compound	symmetry	system	theory	ΔV/V [%]
CuCd4As3	P-6m2	at 6 GPa	DFT (PBEsol)	-9.603